{"formula": "trigonal ZrPdCuAl", "sg": "No. 164", "xc": "DFT-r2SCAN", "ρλ along the worst axis [×10⁻¹⁶ Ω m²]": 37.7}
{"formula": "tetragonal Na₂SrThF₈", "sg": "No. 119", "xc": "DFT-r2SCAN", "average electron effective mass [m_0]": 2.20}
{"formula": "tetragonal FeNi₁₂In₃", "sg": "No. 123", "xc": "DFT-r2SCAN", "partial DOS of Ni 3d states at EF per eV and Ni atom": 0.62, "partial DOS of Fe 3d states at EF per eV and Fe atom": 0.22, "partial DOS of In 5s states at EF per eV and In atom": 0.090, "partial DOS of In 5p states at EF per eV and In atom": 0.16}
{"formula": "monoclinic Cu₂Zn(SO₃)₂·2H₂O", "sg": "No. 14", "xc": "DFT-r2SCAN", "energy separation ΔE to the next valence band [eV]": 0.00}
{"formula": "orthorhombic V₁₂WGe₃", "sg": "No. 47", "xc": "DFT-r2SCAN", "plasma frequency ωp [eV]": 2.24, "vF,rms [×10⁵ m/s]": 1.59, "product of resistivity and mean free path [×10⁻¹⁶ Ω m²]": 17.1, "ħω_p,min [eV]": 2.12, "maximum plasma energy ħω_p [eV]": 2.45, "figure of merit ρλ along the optimal transport axis [×10⁻¹⁶ Ω m²]": 15.5}
{"formula": "rhombohedral Ag₃Pt₃Te₈", "sg": "No. 166", "xc": "r2SCAN+rVV10", "volume-specific absorption cross-section σ_abs/V of a small sphere in H₂O (400–700 nm) [μm²/μm³]": 18, "volume-specific absorption cross-section σ_abs/V of a small sphere in H₂O (700–1350 nm) [μm²/μm³]": 7.2}
{"formula": "monoclinic HfGeSe₆", "sg": "No. 12", "xc": "r2SCAN+rVV10", "number of 5d electrons per hafnium atom in filled states": 2.9, "number of 4s electrons per germanium atom in filled states": 1.6, "band center ε_4s − E_VBM of occupied Ge states [eV]": -8.12, "number of 4p electrons per germanium atom in filled states": 2.1, "number of 4p electrons per selenium atom in filled states": 4.2, "band center ε_4p − E_VBM of occupied Se states [eV]": -3.12}
{"formula": "rhombohedral SrMg₂Al₉", "sg": "No. 166", "xc": "DFT-r2SCAN", "ε″ (interband, 3 eV)": 12, "ε″ (interband, 5 eV)": 2.4}
{"formula": "tetragonal Hf₅VSb₂", "sg": "No. 140", "xc": "DFT-r2SCAN", "plasma frequency ωp [eV]": 3.08, "vF,rms [×10⁵ m/s]": 3.14, "product of resistivity and mean free path [×10⁻¹⁶ Ω m²]": 18.0, "ħω_p,min [eV]": 2.24, "maximum plasma energy ħω_p [eV]": 4.29, "figure of merit ρλ along the optimal transport axis [×10⁻¹⁶ Ω m²]": 10.1}
{"formula": "KRhUSe3", "sg": "Cmcm", "xc": "r2SCAN+rVV10", "largest local spin moment inside an integration sphere [μ_B]": 1.63, "altermagnetic stabilisation energy, min E_other − min EAM [meV per magnetic atom]": -14}
{"formula": "triclinic C₁₂H₆N₄O₂S", "sg": "No. 2", "xc": "DFT-HSE06", "calculated direct band gap [eV]": 2.37, "calculated band-gap energy (incl. SOC) [eV]": 2.34}
{"formula": "Zr3Ni12Ga", "sg": "P4/mmm", "xc": "DFT-r2SCAN", "average Bader volume of Zr [Å3]": 11.9, "average Bader volume of Ni [Å3]": 12.6, "average Bader volume of Ga [Å3]": 11.3}